MACE-MPA-0 (machine-learned potential) predicts that NiBi2 (P31m) has a shear modulus (VRH average) of 13.95 GPa, a Young's modulus E in the Hill approximation of 37.82 GPa, an elastic stiffness constant C11 of 76.00 GPa, an elastic stiffness constant C12 of 33.87 GPa, an elastic stiffness constant C13 of 29.84 GPa and an elastic stiffness constant C33 of 58.75 GPa.